First-principles data

Compound; Symmetry; System; Method; Remark; Result; measured
Mo2O3 (molybdenum sesquioxide); Pbcn; -; r2SCAN+U; -; V/N 11.9 Å^3/atom; -
wolframite-type scandium orthoniobate; -; -; r2SCAN meta-GGA; -; "volumetric mass density 4.80 g/cc; decomposition energy (negative if stable) -54 meV per atom; E_coh 7.00 eV atom⁻¹"; -
Ca3SiO; C2/c; -; r2SCAN+rVV10; -; "volumetric mass density 1.98 g/cc; decomposition energy (negative if stable) 151 meV per atom; E_coh 4.38 eV atom⁻¹"; -
zinc-blende aluminium arsenide; F-43m; -; r2SCAN+rVV10; -; K0 77 GPa; bulk modulus 77 GPa (zincblende)
tetragonal lanthanum oxide fluoride; -; (1 0 1) surface; r2SCAN meta-GGA; -; ionization potential (IP) 5.79 eV; -
ordered Sn0.125Ge0.875; P-43m; (1 0 0) surface; r2SCAN meta-GGA; on the Ge side of (100), next to Ge; "r2SCAN activation energy for H2 dissociation from the gas phase 0.56 eV; E_ads(dissociated H2, adjacent fragments, r2SCAN) -1.19 eV; r2SCAN transition-state energy for H2 dissociation 0.56 eV"; -
ordered GeTe0.5Se0.5; R3m; -; r2SCAN meta-GGA; -; calculated band gap 0.37 eV; -
Ca2Mg(CN2)3; R-3c; N vacancy; the study of a defect in DD-RSH-CAM (with r2SCAN+rVV10's lattice and size correction); -; "DD-RSH-CAM depth of the anion-vacancy donor level below the CBM 1.57 eV; acceptor charge transition level (CTL) of the defect above EV in DD-RSH-CAM 5.54 eV; DD-RSH-CAM energy separation between the deepest defect level and the nearer of the VBM and CBM 1.57 eV"; -